DFT results

Crystal, Space group, System, Functional, Remark, Computed band-gap energy [eV]
ordered C2Ge1.5Si1.5, "Imm2, no. 44", -, DFT-HSE06, -, 0.0
ordered BiSbS1.5Te1.5, "R-3m, no. 166", [1-100]–[0001] shear strain: +6.75%, optB88-vdW, -, 0.0
Ga2AlP3, P3m1, -, GLLB-SC, -, 2.4
Ga2AlNSb2, "Imm2, no. 44", -, DFT-HSE06, -, 0.0
Ca6Si2O, Fm-3m, -, DFT-HSE06, -, 0.8
ScZr2N2, "Immm, no. 71", -, optB86b-vdW, -, 0.0
ordered In0.4Al0.6As0.6P0.4, "Imm2, no. 44", -, DFT-HSE06, -, 1.9
Zn3S2Te, "I-4m2, no. 119", "biaxial ε∥ = +3.6%, (001) plane", WC, -, 1.1
MgGe2S2Se, "I4/mmm, no. 139", -, MGGAC, -, 0.8
CaMgTl2BrCl5, "P1, no. 1", pressure: 2 GPa, DFT-PBEsol, -, 3.5
Zn2CdHg3O6, "P1, no. 1", -, PBEsol+D3(BJ), doubtful: the gap is so narrow that the bands may be crossed or inverted, 0.0
magnesium indium selenide, "I-42m, no. 121", "biaxial ε∥ = -0.8%, (110) plane", HISS, -, 2.4